Simulation summary

trigonal ordered Sn$_{0.5}$Ge$_{0.25}$Si$_{0.25}$ (space group P3m1) by mBEEF -> density of states within about 0.2 eV of the Fermi level 0.189 states/eV per atom, mean Fermi velocity 4.212 10⁵ m/s
cubic ordered Sc$_3$Al$_{0.5}$Ga$_{0.5}$N (space group Fm-3m) by rMS-RPBEl -> density of states within about 0.2 eV of the Fermi level 0.485 states/eV per atom
YNiSi (space group P4/nmm) by r2SCAN -> density of states within about 0.2 eV of the Fermi level 0.811 states/eV per atom
hexagonal NbAl (space group P-6m2) by r2SCAN -> density of states within about 0.2 eV of the Fermi level 0.591 states/eV per atom, mean Fermi velocity 5.249 10⁵ m/s, shear modulus (Hill average) 63.97 GPa, Young's modulus (Hill average) 167.7 GPa, elastic constant C11 216.1 GPa, elastic constant C12 146.6 GPa
trigonal SrLaAg$_2$As$_2$ (space group P-3m1) by PBEsol -> density of states within about 0.2 eV of the Fermi level 0.389 states/eV per atom, shear modulus (Hill average) 35.43 GPa, Young's modulus (Hill average) 90.26 GPa, elastic constant C11 140.3 GPa, elastic constant C12 54.78 GPa, elastic constant C13 42.74 GPa
tetragonal ZnMnSn (space group P4/nmm), in the MgMnSn lattice by TM -> density of states within about 0.2 eV of the Fermi level 0.669 states/eV per atom, spin polarisation near the Fermi level -46.40 %, largest spin moment on one atom 3.677 μB
CdGa3 (space group P4/mmm) by PBEsol -> density of states within about 0.2 eV of the Fermi level 0.364 states/eV per atom, mean Fermi velocity 13.45 10⁵ m/s, shear modulus (Hill average) 6.97 GPa, Young's modulus (Hill average) 20.11 GPa, elastic constant C11 66.19 GPa, elastic constant C12 55.68 GPa
tetragonal W$_5$NbAl$_2$ (space group P-4m2) by r2SCAN+SOC -> density of states within about 0.2 eV of the Fermi level 0.294 states/eV per atom
tetragonal La$_2$Y$_2$Pt$_2$O (space group I4/mmm) by PBEsol (remark: doubtful: the average over energy may be far from the value at the Fermi level itself, and can even change the other way) -> density of states within about 0.2 eV of the Fermi level 0.745 states/eV per atom
orthorhombic WCoIr (space group Imm2) by HISS (remark: doubtful: it relaxed to a cell whose proportions differ from the given one's by over 8%) -> density of states within about 0.2 eV of the Fermi level 0.412 states/eV per atom, spin polarisation near the Fermi level -5.52 %, largest spin moment on one atom 1.952 μB
LaPtGe2Si (space group I4mm) by LDA -> density of states within about 0.2 eV of the Fermi level 0.281 states/eV per atom
beta-Ti3Au (space group Pm-3n) by OFR2 -> density of states within about 0.2 eV of the Fermi level 0.952 states/eV per atom
TiNiAg (space group I4mm) by BLYP -> density of states within about 0.2 eV of the Fermi level 0.479 states/eV per atom, mean Fermi velocity 3.613 10⁵ m/s
tetragonal NiGaAs (space group P4/nmm) by GAM -> density of states within about 0.2 eV of the Fermi level 0.411 states/eV per atom
trigonal Fe$_2$Co (space group P-3m1) by HSE06 -> density of states within about 0.2 eV of the Fermi level 0.277 states/eV per atom, spin polarisation near the Fermi level -29.92 %, largest spin moment on one atom 3.161 μB
hexagonal Ti$_2$RhPtAl$_2$ (space group P-6m2) by r2SCAN -> density of states within about 0.2 eV of the Fermi level 0.572 states/eV per atom